Calculated properties

Task: estimate the r²SCAN result for an extra Co atom in amorphous Y2O3 (charge 0, mean over cells) (remark: a learned potential made the glass).
Answer: Bader charge of Co (at the start of migration) 0.14 e, net spin moment (at the start of migration) 1 μB, distance from Co to its nearest atom (at the start of migration) 1.84 Å and strain energy of the glass (at the start of migration) -1.25 eV

Task: estimate the GGA-PBEsol result for polar orthorhombic (Pca21) ZrO2 with Sc on 6.25% of the cation sites and W on 3.12% of the cation sites (stress-free, one quasi-random Zr29Sc2WO64 cell, lowest unconstrained path found for polarization reversal in 32 formula units) (remark: not checked against measurements).
Answer: switching barrier 32.4 meV per formula unit

Q: What does r2SCAN on HSE06 geometries give for the complex formed by the O vacancy and a Mg atom occupying a Hf lattice site in HfZrO4 (hafnium zirconium oxide) [Pc] (polar orthorhombic phase, Hf and Zr in alternate (001) planes, charge -1, spin 1/2, on the O site with 2 Hf and 1 Zr at a mean 2.11 Å, about C1 symmetry, nucleus: Zr with 6 O at 2.02 to 2.23 Å, with the most spin) (remark: the isotropic part is numerically unsure by about 3 MHz; the isotropic part lacks core polarization; in a test radical the isotropic part was over 25% off the all-electron value)?
A: The isotropic ⁹¹Zr hyperfine coupling a is -88.3 MHz.

Task: estimate the ωB97M-V//ωB97X-D3(BJ) result for the reactant complex of the gas-phase reaction Mo(MeCp)(CO)(NO) + Si(OH)3(Si(OH)3) → Mo(Si(OH)3)2(MeCp)(CO)(NO) (singlet; second reactant: a molecular model of an oxygen vacancy, which is an Si-Si bond; surface modeled: silica) (remark: not checked against measurements).
Answer: enthalpy at 298 K relative to the separated reactants -143.9 kJ/mol

Task: estimate the PBEsol on HSE06 geometries result for the Ir interstitial in α-Al2O3 [R-3c] (charge -2, spin 1/2, about C1 symmetry, nucleus: Ir with 4 Al at 2.21 to 2.53 Å and 4 O at 2.28 to 2.51 Å, part of the defect and with the most spin) (remark: transition-metal guests' couplings missed their lab check; a lower, rearranged state exists; much of the isotropic part may be the PAW potential's error; the PAW potential made test molecules' isotropic parts too large; the orbital term is left out, and may be large; the isotropic part lacks core polarization).
Answer: isotropic ¹⁹³Ir hyperfine coupling a 555 MHz

Task: estimate the r2SCAN on r2SCAN+rVV10 geometries result for a C atom (bonded to 3 H and N; C-N 1.50 Å) of intact adsorbed Sn(NMe2)4 on bare β-Si3N4 (0001) surface (adsorption density 0.67 nm⁻²) (remark: the surface is metastable, as it has a lower form).
Answer: Bader charge of C (ground state) 0.17 e, Bader charge of C (with the core hole, counting its charge) -0.81 e and adsorbate's gain of Bader electrons with the core hole (which overstates the charge transfer) 0.19

Task: estimate the HISS result for the complex formed by the F interstitial and the Si vacancy in 4H-SiC (at a hexagonal (h) Si lattice site, total spin moment 0 μB in the +1 charge state and 1 μB in the 0 charge state) (remark: the same atoms are lower as another defect; the spin is unsure; such values missed their lab check).
Answer: vertical emission energy if radiative (electron capture at charge +1) 2.80 eV and vertical photoionization energy (hole release from charge +1) 0.88 eV

Task: estimate the G0W0@ωB97X-D3(BJ)//ωB97X-D3(BJ) result for gaseous GaEtCl2 (name: dichloro(ethyl)gallium).
Answer: binding energy of occupied level 1 (counted from the highest, with levels of like energy grouped) 10.8 eV